DFT results

With ωB97M-V//PBE0-D3(BJ), we obtain for the gas-phase reaction GaH2Me → GaH + CH4 (remark: not checked against measurements) a reaction enthalpy at 298 K of 42.4 kJ mol⁻¹, a ΔG_rxn at 298 K and 1 bar of 8 kJ mol⁻¹, a ΔG_rxn at 500 K and 1 bar of -16 kJ mol⁻¹ and a ΔG_rxn at 700 K and 1 bar of -39 kJ mol⁻¹.

Calculations on the gas-phase reaction SnCl3(OMe) → SnHCl3 + HCHO with r2SCAN-D4//PBE0-D3(BJ) (remark: not checked against measurements) yield a reaction enthalpy at 298 K of 112.4 kJ mol⁻¹.

With CCSD(T)//PBE0-D3(BJ), we obtain for the gas-phase reaction GeH3(nPr) → GeH2 + C3H8 (remark: not checked against measurements) a reaction enthalpy at 298 K of 133.5 kJ mol⁻¹.

Calculations on the gas-phase reaction Al(CH3CH(CH3)O)(CH3)2 + SiH3OSiOSiH3 → Al(Si(CH3)(OSiH3)2)(CH3CH(CH3)O)(CH3) (second reactant: a molecular model of a twofold Si, which is a silylene; surface modeled: silica) with PBE0-D3(BJ)//ωB97X-D3(BJ) (remark: not checked against measurements; the new group bends back onto the metal, which a surface may not allow) yield an enthalpy of reaction at 298 K of -152.5 kJ mol⁻¹.

Calculations on the gas-phase reaction ZnH2 + H2S → ZnH(SH) + H2 with ωB97M-V//PBE0-D3(BJ) (remark: not checked against measurements) yield a reaction enthalpy at 298 K of -80.0 kJ mol⁻¹, a ΔG_rxn at 298 K and 1 bar of -78 kJ mol⁻¹, a ΔG_rxn at 500 K and 1 bar of -77 kJ mol⁻¹ and a ΔG_rxn at 700 K and 1 bar of -77 kJ mol⁻¹.

With ωB97M-V//PBE0-D3(BJ), we obtain for the gas-phase reaction Ti(OiPr)4 + NH3 → Ti(NH2)(OiPr)3 + iPrOH (remark: not checked against measurements) a reaction enthalpy at 298 K of 73.3 kJ mol⁻¹, a ΔG_rxn at 298 K and 1 bar of 57 kJ mol⁻¹, a ΔG_rxn at 500 K and 1 bar of 43 kJ mol⁻¹ and a ΔG_rxn at 700 K and 1 bar of 28 kJ mol⁻¹.

Calculations on the gas-phase reaction Zn(NMe2)2 + H2S → Zn(NMe2)(SH) + HNMe2 with r2SCAN-D4//PBE0-D3(BJ) (remark: not checked against measurements) yield a reaction enthalpy at 298 K of -81.9 kJ mol⁻¹.

With PBE0-D3(BJ), we obtain for the gas-phase reaction Si(NEt2)4 + NH3 → Si(NH2)(NEt2)3 + HNEt2 (remark: not checked against measurements) a reaction enthalpy at 298 K of -1.6 kJ mol⁻¹ and a ΔS(298 K, 1 bar) for the reaction of 72 J/(mol K).

With ωB97M(2)//PBE0-D3(BJ), we obtain for the gas-phase reaction HF → F + H (remark: not checked against measurements) a reaction enthalpy at 298 K of 560.9 kJ mol⁻¹.

With PBE0-D3(BJ), we obtain for the gas-phase reaction GaMe2(vinyl) → GaHMe2 + C2H2 (remark: not checked against measurements) a reaction enthalpy at 298 K of 190.5 kJ mol⁻¹ and a ΔS(298 K, 1 bar) for the reaction of 133 J/(mol K).

With r2SCAN-D4//ωB97X-D3(BJ), we obtain for the gas-phase abstraction Ir(MeCp)(cod) + H → Ir(cyclo[CH2CH2CHCHCH2CHCHCH])(MeCp) + H2 (cod: 1,5-cyclooctadiene) (remark: the same calculation in ωB97M-V missed its lab check on transition metals' reaction enthalpies) an enthalpy of reaction at 298 K of -68.5 kJ mol⁻¹.

With rev-vdW-DF2//PBE0-D3(BJ), we obtain for the gas-phase reaction CHCCHCHCCH → CHCCCCCH + H2 (remark: not checked against measurements) a reaction enthalpy at 298 K of 136.4 kJ mol⁻¹.